Crystal; Symmetry; System; Functional; Remark; γ_surf [J/m²]
Ti3N2S(10-12) slab; P63/mmc, no. 194; -; r2SCAN; -; 1.4
Cs2NiTe2(010) slab; Cmmm, no. 65; non-spin-polarized; r2SCAN+rVV10; -; 0.4
Os4ZnAl6Si(101) slab; C2, no. 5; -; r2SCAN; -; 2.2
NiIr3Si2; P-4m2; (110) surface, no spin; r2SCAN; -; 2.3
scheelite-type rubidium perrhenate(101) slab; -; -; r2SCAN+rVV10; -; 0.3
La2MgHfO6; P21/c; (111) surface; r2SCAN; -; 1.3
Mg4Se3S; I-42m; (102) surface; r2SCAN+rVV10; -; 0.7
Pb2(BF4)F3; R-3m; (02-21) surface; r2SCAN+rVV10; perhaps lowered by a distortion; 0.2
SrZn12(210) slab; Fm-3c, no. 226; -; r2SCAN; -; 1.1
ScTiFe4(331) slab; F-43m, no. 216; -; r2SCAN; -; 2.5
Ti3Mo2Tc2(01-15) slab; R-3m, no. 166; -; r2SCAN; -; 2.9
MgCuAs(110) slab; F-43m, no. 216; -; r2SCAN; perhaps lowered by a distortion; 0.9
Ba3ZnO4(100) slab; Pmm2, no. 25; -; r2SCAN; -; 0.6
PmAl3(02-21) slab; R-3m, no. 166; -; r2SCAN; -; 1.2
SrZr3N4(0001) slab; R-3m, no. 166; -; r2SCAN; -; 1.2
CoNi3Si4(001) slab; P21/m, no. 11; non-spin-polarized; r2SCAN; -; 1.9